First-principles data

amorphous ternary oxide containing gallium and zinc in a mole ratio of 1 to 5, O atom (bonded to 1 Ga and 3 Zn; 3.16 Å from the defect) at an O vacancy holding one H (charge -1; as H on metal; the missing O was bonded to 1 Ga and 3 Zn; nearest metals Ga at 1.6 Å, Zn at 1.7 Å, Zn at 2.1 Å, Zn at 2.2 Å and Zn at 3.0 Å) by HSE06 on r²SCAN geometries (remark: such values missed their lab check; a learned potential made the glass; it may ionize in a larger cell; metals trap two of the electrons, and in HSE06 such forms are almost never as stable as charge +1) -> ¹⁷O quadrupole coupling constant (C_Q) -2.39 MHz
corundum (Al$_{2}$O$_{3}$), C–vacancy defect pair ($\mathrm{C_{Al}}$–$\mathrm{V_{O}}$), net spin 0 μB at charge +3 and 1 μB at charge +2, in a metastable form at charge +2 by r²SCAN + one-dimensional multiphonon theory with HSE06 coupling (remark: it has rearranged away from the named sites; one charge is never the lowest (negative U); an unsure charge correction; the repulsion is overstated; such values missed their lab check badly, and real capture can be far faster) -> direct multiphonon-emission cross section for valence-band hole capture at 300 K, q = +2 6.6e-24 cm²